{"formula": "Ta atom adsorbed on Si-terminated C40-TaSi2(10-12)", "case": "ideal surface with the energetically preferred termination", "xc": "DFT-PBEsol", "remark": "not checked against measurements; its lowest form is Ta on Si's site plus Si adatom; uses lower magnetic states in which it wasn't relaxed; this ideal face wouldn't be stable in equilibrium", "effective formation energy (against the bulk, stoichiometric crystal at 300 °C) [eV]": 1.61}
{"formula": "V_W on the Si–W-terminated C11b WSi2(103) surface", "case": "ideal bulk termination", "xc": "RPBE", "remark": "not checked against measurements; uses lower magnetic states in which it wasn't relaxed; this ideal face wouldn't be stable in equilibrium; may not be converged with the cell's size", "effective formation energy (against the bulk, stoichiometric crystal at 300 °C) [eV]": -0.79}
{"formula": "molybdenum vacancy on the molybdenum/silicon-terminated (110) face of MoSi2 in the C11b structure", "case": "ideal bulk termination", "xc": "RPBE", "remark": "not checked against measurements; uses lower magnetic states in which it wasn't relaxed; this ideal face wouldn't be stable in equilibrium; may not be converged with the cell's size", "effective formation energy (against the bulk, stoichiometric crystal at 300 °C) [eV]": -0.01}